GGA-PBEsol predicts that copper diphosphide (space group No. 14) (+2.4% [010] uniaxial strain) (remark: doubtful) has a total (electronic + ionic) dielectric constant of 18.

GGA-PBEsol gives CuScGaC2 (space group No. 115) a mean atomic volume of 13 A^3/atom.

SevenNet-l3i5 (machine-learned potential) gives Pb3ZrHf2O9 (space group No. 123) a heat of formation of -2.5 eV atom⁻¹.

GGA-PBEsol predicts that InPtZn (space group Imma) (-1.2% uniaxial strain along [001]) has a maximum first-shell Pt–neighbour separation r_max of 3.093 Å and an average strain perpendicular to the loading direction of 0.603 %.

GGA-PBEsol predicts that PbSiGe2 (space group No. 156) (-0.75% [11-20] uniaxial strain) has a density of states N(E) averaged over approximately E_F ± 0.2 eV of 0.145 states/eV per atom, an E_strained − E_unstrained of 0.447 meV per atom and an axial stress under uniaxial loading (tensile positive) of -0.639 GPa.

LDA predicts that a freestanding sheet of molybdenum(IV) telluride (+1.5% in-plane uniaxial strain perpendicular to the shortest lattice vector) has an average distance from each atom to its closest neighbor of 2.689 Å, a separation of the outermost nuclei along the surface normal of 3.573 Å, a distance from molybdenum to the closest atom in its first coordination shell of 2.689 Å, a maximum first-shell Mo–neighbour separation r_max of 2.699 Å and an in-plane strain perpendicular to the loading direction of -0.303 %.

GGA-PBEsol predicts that ordered Ga0.2Al0.8As (space group No. 8) (fixed GaAl4P5 cell) has an average distance from each atom to its closest neighbor of 2.365 Å and a mean distance between the arsenic site and the 4 closest atoms of 2.366 Å.

GGA-PBE gives HgZnSeTe (space group R3m) (-1.2% biaxial strain in the (0001) plane) an a-axis lattice constant of 4.348 Å, a c of 21.62 Å, a ρ of 6.652 g/cm³, an average distance from each atom to its closest neighbor of 2.576 Å, a distance from selenium to the closest atom in its first coordination shell of 2.467 Å and a maximum first-shell Se–neighbour separation r_max of 2.703 Å.

GGA-PBEsol predicts that Ru2Ni2GeSi (space group P-6m2) (remark: doubtful: it includes the strain energy of another functional's geometry) has a heat of formation of -0.3 eV atom⁻¹.

GGA-PBE gives Cs4AgF5 (space group No. 12) a conduction-band effective mass of 0.76 m_e.

GGA-PBE predicts that rutile-type zirconium(IV) oxide (space group No. 136) ((100) plane strained biaxially by -2.4%) has a lowest q = 0 optical phonon frequency ν_opt (minus sign if imaginary) of 121.0 cm^-1, a mean high-frequency relative permittivity of 5.058 and a static refractive index n(0) averaged over directions of 2.249. Experimentally, unstrained ZrO2 (phase not stated) has an electronic permittivity of 4.8 (from refractive index squared) and a refractive index of 2.2 (mean index).

HSE03 gives Pb2NbTiO6 (space group No. 123) (remark: doubtful: a missing or small moment may come from starting with too little spin, or none) a highest spin magnetic moment among all atomic sites of 0.000 μ_B.

GGA-PBEsol predicts that Pb2TiTaO6 (space group No. 123) (under uniaxial strain of +1% in the [100] direction, other dimensions fixed) (remark: doubtful) has a net magnetization of 0.1 μB/atom.

LDA gives GeSi3 (space group P3m1) a lowest q = 0 optical phonon frequency ν_opt (minus sign if imaginary) of 82.59 cm^-1.

PET-MAD-S 1.6 (machine-learned potential) predicts that RuRh (space group C2/m) has a mean atomic volume of 14 A^3/atom.

GGA-PBEsol predicts that KLaTe2 (space group No. 166) (-1% [1-100] uniaxial strain) has a lowest q = 0 optical phonon frequency ν_opt (minus sign if imaginary) of 88.33 cm^-1.

GGA-PBE gives HfAs (space group No. 225) a mean atomic volume of 20 A^3/atom.

GLLB-SC predicts that wurtzite MgS (space group P63mc) (-1.6% biaxial strain in the (0001) plane) has a calculated lowest direct bandgap of 6.501 eV.

r2SCAN+D3(BJ) gives NaCl-type rubidium bromide (-2% [001] uniaxial strain) a direction-averaged hole mass m_h (harmonic mean) of 1.425 m_e, an E_strained − E_unstrained of 2.204 meV per atom and an axial stress under uniaxial loading (tensile positive) of -0.882 GPa.

PET-OMAD-S (machine-learned potential) gives HgZn3Se2Te2 (space group P3m1) (-3% biaxial strain in the (0001) plane) a mean atomic volume of 26 A^3/atom.

LDA gives Si4Ge3C (space group P-43m) (-1.5% uniaxial strain along [111]) a calculated band gap of 0.0 eV.

MACE-MPA-0 (machine-learned potential) predicts that Cd2SnCuO4 (space group No. 99) (remark: doubtful: it relaxed to a cell whose proportions differ from the given one's by over 8%) has a lowest q = 0 optical phonon frequency ν_opt (minus sign if imaginary) of -35.00 cm^-1.

GGA-PBE predicts that PdCoNi2 (space group No. 216) has a net magnetization of 0.9 μB/atom.

PBE+D3(BJ) predicts that ordered TaS0.5Se1.5 (space group No. 160) has a mean atomic volume of 21 A^3/atom.